First-principles data

With HSE06 hybrid DFT, we obtain for a neutral Ge-on-Zn antisite (GeZn) (5-fold site) in SnZn₃Sr₂Ge₄ (P4̄m2, tetragonal) (30-atom supercell, referenced to the pure elements) (remark: doubtful: it includes the strain energy of another functional's geometry) an energy of formation of 1.06 eV.

Calculations on W3ZrS6Te2 (Imm2) with r2SCAN+D3(BJ) yield a unit cell dimension a of 3.338 angstrom, a length of lattice vector b of 25.92 angstrom, a c-axis lattice parameter of 5.807 angstrom, a density ρ of 7.208 g/cm3, a mean distance to the closest neighbouring atom of 2.478 angstrom and a W–neighbour distance averaged over the 3 closest atoms of 2.413 angstrom.

With HSE06 hybrid DFT, we obtain for the RhNbSb (110) surface (F4̄3m, cubic) (10.9 Å thick film) a computed VBM–CBM gap of 0.00 eV.

Calculations on the ZnAg₄Sc₅ (110) surface (P4/mmm, tetragonal) (9.5 Å thick film) with r2SCAN meta-GGA yield a mean distance to the closest neighbouring atom of 2.852 angstrom, a slab thickness between the outermost nuclei of 7.328 angstrom and a shortest nearest-neighbor distance of 2.823 angstrom.

Calculations on the (110) surface of AgBi2F8 (C2/m) (7.0 Å film) with DFT (PBEsol) yield a mean density of states in a window of roughly ±0.2 eV centred on EF of 0.427 states/eV per atom.

With r2SCAN+SOC, we obtain for Al replacing As (AlAs) in a sheet of SnAsTe₃ (sublattice concentration 1/7) a work function φ of 4.97 eV.

With vdW-DF2, we obtain for V substituting for Ti in TiNbSi2As2 (P4mm) (1 in 4) a mean density of states in a window of roughly ±0.4 eV centred on EF of 0.306 states/eV per atom.

With r2SCAN meta-GGA, we obtain for Hf replacing Nb (HfNb) in NiCo₄Nb (F4̄3m, cubic) (sublattice concentration 1/4) a mean density of states in a window of roughly ±0.4 eV centred on EF of 1.070 states/eV per atom, a DOS spin polarization near EF of -59.89 % and a maximum site-projected spin moment of 1.773 μB.